CuCoSnSe4 in Imma, +2% biaxial strain in the (001) plane | DFT-HSE06 | lattice parameter a 7.524 angstrom | lattice parameter b 7.689 angstrom | cell length c 10.33 angstrom | mass per unit volume 6.193 g/cm^3 | mean nearest-neighbor separation 2.471 angstrom | minimum distance from Se to its nearest neighbors 2.417 angstrom
orthorhombic lanthanum titanium trioxide in No. 62 | PBEsol+DMFT | largest local d moment surviving at long times in the paramagnet 0.456 μB | largest instantaneous d-shell moment m<sub>inst</sub> 1.350 μB | quasiparticle mass enhancement 1.878
intermetallic Nb<sub>3</sub>W<sub>4</sub>Mo in No. 139, under an applied pressure of 10 GPa | DFT-r2SCAN | lattice parameter a 4.482 angstrom | cell length c 25.42 angstrom | mass per unit volume 14.44 g/cm^3 | mean nearest-neighbor separation 2.741 angstrom | minimum distance from Nb to its nearest neighbors 2.731 angstrom | longest Nb bond length in the first coordination shell 2.765 angstrom
hafnium titanium selenide (Hf<sub>2</sub>TiSe<sub>6</sub>) in No. 12 | r2SCAN+rVV10 | calculated lowest direct bandgap 0.239 eV
RhCo3 in P-6m2, on the lattice of FeCo3 | PBEsol+DMFT | largest local d moment surviving at long times in the paramagnet 0.655 μB | largest instantaneous d-shell moment m<sub>inst</sub> 1.591 μB | quasiparticle mass enhancement 1.870
Sr2CoGe in R3m | DFT-HSE06 | calculated band-gap energy 0.0 eV
Sr<sub>3</sub>In<sub>2</sub>O<sub>4</sub>Te<sub>2</sub> in No. 166, under an applied pressure of 3 GPa | rVV10 | volumetric strain -5.242 %
Be2Ge2PSbAs2 in P1, P1 order with 58% unlike pairs | MACE-MPA-0 (machine-learned potential) | V/N 21 Å³ per atom
Ce2CN2O2 in P-3m1, on the lattice of Yb2CN2O2 | DFT-PBEsol | mean nearest-neighbor separation 1.779 angstrom | Ce-site bond length averaged over the 7 nearest neighbours 2.316 angstrom
CaLi<sub>2</sub>SiTe<sub>4</sub> in No. 121 | DFT-PBEsol | ΔE<sub>f</sub> -0.8 eV/atom
LaFeO3 in P4mm | r2SCAN+rVV10 | E<sub>onset</sub> (α = 10 μm⁻¹) 3.227 eV | spectral reflectance at 589 nm 21.23 % | index of refraction at 589 nm 2.659 | optical constant k at λ = 589 nm 0.338 | index of refraction at 193 nm 1.911 | optical constant k at λ = 193 nm 0.814
In<sub>6</sub>N<sub>2</sub>P<sub>3</sub>Sb in No. 6, under biaxial strain of -0.5% in the (010) plane | DFT-r2SCAN | mean density of states in a window of roughly ±0.4 eV centred on E<sub>F</sub> 0.078 states/eV per atom | strain energy per atom 0.509 meV atom⁻¹ | avg. in-plane stress (+ = tension) -0.626 GPa